When the band of the In-O stretch of O bonded to Ga, In and Sn (mixed with the Sn-O stretch of O bonded to Ga, In and Sn; one mode per cell) at the reacting site before the step O-SnMe3* + H2O → O-SnMe2(OH)* + CH4 (earlier: SnMe4 binds at O-H and loses Me as CH4) on amorphous InGaZnO$_4$ with 6.9 OH/nm² (simulation cell of 1.2 nm²) is calculated with r2SCAN+rVV10 (remark: one small patch, and a learned potential made the glass), the mean bond length ⟨r⟩ of the stretching bonds is 2.152 Å, the bond-projected interatomic force constant in Cartesian coordinates is 5.5 eV/Å² and the weight of the assigned motion in the band is 30 %.

When the band of the Si-H stretch of SiH bonded to two Cl and N (one mode per cell) at the reacting site after the step N-H* + SiHCl3 → N-SiHCl2* + HCl on (0001) surface of β-Si$_3$N$_4$ bearing 6.0 NH$_2$ and 6.0 NH per square nanometer (simulation cell of 1.5 nm²) is calculated with PBEsol (remark: the product may have lower forms), the mean bond length ⟨r⟩ of the stretching bonds is 1.488 Å.

When the band of the Si-O stretch of OH bonded to Si (mixed with the motion of the slab's own bonds; bend of OH bonded to Si; one mode per cell) at the reacting site after the step H2O(g) → OH* + H* (at the two atoms of one dimer (bare Si and bare Si)) on (2×1) reconstruction of clean Si(001) (simulation cell of 2.4 nm²) is calculated with PBEsol (remark: the product may have lower forms), the mean bond length ⟨r⟩ of the stretching bonds is 1.667 Å.

When the band of the O-H stretch of OH bonded to Hf and Si (one mode per cell) at the reacting site after the step Hf-O-H* + Zr(NMe2)4 → Hf-O-Zr(NMe2)3* + HNMe2 (earlier: HfCl4 binds at O-H and loses Cl as HCl, then H2O replaces the grafted group's Cl with OH, releasing HCl (three times)) on α-cristobalite SiO$_2$(101) slab bearing 4.9 single silanols (≡Si-OH) per square nanometer of surface (simulation cell of 1.6 nm²) is calculated with r2SCAN+rVV10 (remark: the product may have lower forms), the mean bond length ⟨r⟩ of the stretching bonds is 0.975 Å and the bond-projected interatomic force constant in Cartesian coordinates is 44.3 eV/Å².

We ran r2SCAN+rVV10 on the band of the symmetric C-H stretch of CH2 bonded to C and three Ru (one mode per cell) at the reacting site before the step Et* → CH2=CH2* + H* (earlier: Et is adsorbed alone) on clean Ru(0001) (simulation cell of 1.0 nm²) and found that its mean bond length ⟨r⟩ of the stretching bonds is 1.152 Å and its bond-projected interatomic force constant in Cartesian coordinates is 17.4 eV/Å².

When the band of the N-H stretch of NH bonded to three Mo (one mode per cell) at the reacting site after the step NH2* → NH* + H* (earlier: NH2 is adsorbed alone) on clean Mo(110) (simulation cell of 1.1 nm²) is calculated with rev-vdW-DF2 (remark: the product may have lower forms), the mean bond length ⟨r⟩ of the stretching bonds is 1.028 Å.

We ran r2SCAN+rVV10 on the band of the antisymmetric C-H stretch of CH3 bonded to Si (6 modes per cell) at the reacting site before the step O-SiMe3* + Al2Me6 → O-Al2Me5* + SiMe4 (earlier: SiMe3(NMe2) binds at O-H and loses NMe2 as HNMe2) on hydroxylated α-Al$_2$O$_3$(0001) with a bridging OH density of 15.3 nm⁻² (simulation cell of 1.4 nm²) and found that its mean bond length ⟨r⟩ of the stretching bonds is 1.095 Å and its bond-projected interatomic force constant in Cartesian coordinates is 29.8 eV/Å².

When the band of the O-H stretch of hydrogen-bonded OH bonded to Hf and two La (one mode per cell) at the reacting site after the step O-H* + HfCl4 → O-HfCl3* + HCl on hydroxylated hexagonal La$_2$O$_3$(0001) surface with 10.0 OH/nm² (simulation cell of 1.2 nm²) is calculated with rev-vdW-DF2 (remark: one of several forms of this termination; the product may have lower forms), the mean bond length ⟨r⟩ of the stretching bonds is 0.986 Å.

We ran rev-vdW-DF2 on the band of the Si-S stretch of S bonded to Ge and Si (one mode per cell) at the reacting site after the step S-H* + SiMe3(NMe2) → S-SiMe3* + HNMe2 on Ge(100)-2×1 saturated with one SH and one H per dimer (SH groups aligned on one side of the row) (simulation cell of 1.3 nm²) (remark: the product may have lower forms) and found that its mean bond length ⟨r⟩ of the stretching bonds is 2.187 Å.